Computed values

* BeZnS2 [P-4m2]: SCAN C13 67.95 GPa, C33 139.3 GPa, C44 64.89 GPa, ν_VRH 0.266, polycrystalline longitudinal sound velocity 6.758 km/s, transverse acoustic velocity v_T in polycrystalline form 3.818 km/s